Simulation summary

Compound  Space group  Case  Method  Remark  Highest zone-center phonon frequency [cm-1]
Mg$_5$ZnO$_6$  #164  +2.25% (0001) biaxial strain  GGA-PBEsol  without LO-TO splitting  647